MACE-MPA-0+D3(BJ) (machine-learned potential) run on trigonal ordered In0.5Ga0.5P (P3m1, trigonal), -4.5% biaxial strain in the (0001) plane finished: minimum optical phonon frequency ω_min at the Γ point (imaginary modes negative) = 38.90 1/cm